## bare Ru(0001), reaction Ru(tmm)(CO)3 → C7H5O3Ru* + H* (by C-H scission; Ru(tmm)(CO)3 = tricarbonyl(trimethylenemethane)ruthenium) at a full inhibitor layer of CF3COOH (bound by CF3COOH → C2O2F3* + ½ H2; 6.3 per nm²), less one molecule per cell,, 1.57 nm² cell, gas at 10 Pa
transition-state theory on optB88-vdW//r2SCAN+rVV10 results
remark: not checked against measurements; from a constrained structure, not a true saddle; the inhibitors move aside, over an unknown barrier; the top may be a constrained point on the way into the layer; with estimated vibrations
Arrhenius activation energy of the reaction from the adsorbed state (250 °C): 2.31 eV
log10 of the rate constant of the reaction from the adsorbed state in s⁻¹ (250 °C): -10.2
log10 of the reverse rate constant in s⁻¹ (250 °C): -1.6
log10 of the reaction probability per collision (250 °C): -24.7

## gas-phase reaction [Zn(OMe)2]2 → 2 Zn(OMe)2
PBE0-D3(BJ) results
remark: not checked against measurements
dissociation enthalpy at 298 K: 162.1 kJ/mol
reaction entropy at 298 K and 1 bar: 161 J/(mol K)

## a-InGaZnO<sub>4</sub> (cooling rate 270 K/ps), Ga atom (neighbours O at 1.80, 1.83 and 1.90 Å; H at 1.58 Å; nearest metal In at 2.95 Å; 1.58 Å from the defect) at an O vacancy holding one H (charge +1; as H on metal; the missing O was bonded to 2 In and 1 Ga; nearest metals Ga at 1.9 Å, In at 2.1 Å, In at 2.5 Å, Ga at 3.5 Å and In at 3.5 Å)
r2SCAN meta-GGA results
remark: not checked against measurements; a learned potential made the glass; without the cell's charged background, about 0.2 eV higher per unit of positive charge; with the core hole its sign may differ
initial-state Ga 1s binding-energy shift (relative to its element's mean in the defect-free film): 0.24 eV
initial-state Ga 1s binding-energy shift (relative to the same atom without the defect): 0.37 eV

## bare Ru(0001) versus amorphous HfO2 with 6.7 OH per nm², initial uptake of (benzene)(1,3-cyclohexadiene)ruthenium with no inhibitor, precursor at 10 Pa
transition-state theory on r2SCAN+rVV10 (no better than guessing on published processes) results
remark: this method missed its lab check on sticking probabilities; first steps on ideal surfaces, not a film's selectivity; one patch of a glass that a learned potential made; the limits are for a further step that takes 1 s or no time; this approach missed its lab check on selectivity; uptake on HfO2 may be too low; uptake on Ru(0001) may be too high
lower limit of log10 of the uptake rate on Ru(0001) over that on HfO2 (150 °C): 6.5
lower limit of log10 of the uptake rate on Ru(0001) over that on HfO2 (250 °C): 6.5
lower limit of log10 of the uptake rate on Ru(0001) over that on HfO2 (350 °C): 6.4
upper limit of log10 of the uptake rate on Ru(0001) over that on HfO2 (150 °C): 11.8
upper limit of log10 of the uptake rate on Ru(0001) over that on HfO2 (250 °C): 13.2
upper limit of log10 of the uptake rate on Ru(0001) over that on HfO2 (350 °C): 14.1

## Rh<sub>2</sub>Si (Pnma, No. 62), (111) surface, outer planes as cut: Rh/Rh/Si/Si at depths of 0.0/0.2/0.3/0.5 Å, axes: 5.5 × 3.9 × 7.4 Å
r2SCAN+rVV10//rev-vdW-DF2 results
remark: not checked against measurements
surface energy (at mid-range chemical potentials): 2.78 J/m²

## gas-phase reaction HfCp2Cl2 + cyclo[CH2SiH2CH2SiH2] → Hf(CH2SiH2CH2SiH2Cl)Cp2Cl, second reactant: a molecular model of a carbosilane ring of two Si; surface modeled: a low-k organosilicate
PW6B95-D3(BJ)//ωB97X-D3(BJ) results
remark: not checked against measurements; another of the model's groups binds in the highest saddle, which may lie too low
activation enthalpy at 298 K (from separated reactants, singlet path): 142.3 kJ/mol

## GaN, interstitial H, +1 charge state, 1 × 10²⁰ defects per cm³, excluding scattering by free carriers, isotropic average
HSE06 (partly with r2SCAN force constants) + T-matrix and Boltzmann transport results
remark: the same calculation in r2SCAN missed its lab check on dopants that give free carriers; the defect's scattering is probably a little low; rough, as an atom is too loosely held to be harmonic
reduction of the lattice thermal conductivity at 300 K: 58 %
added thermal resistivity at 300 K: 5.8 m K/kW

## T-phase (P42/nmc) Hf<sub>0.5</sub>Zr<sub>0.5</sub>O<sub>2</sub> (110) film with 6 layers of metal ions and vacuum on both sides, Miller indices referred to a 3.6 × 3.6 × 5.2 Å cell, alternating Hf and Zr planes, 1 NH<sub>3</sub> adsorbed per 26 Å² cell on each surface
HSE06 on r2SCAN+rVV10 geometries results
remark: this method missed its lab check; it may have no barrier to the lower form; sensitive to the arrangement of H; only metastable; the k-mesh can miss a band edge
ionisation energy (from the bulk band edge, mean of both faces): 7.41 eV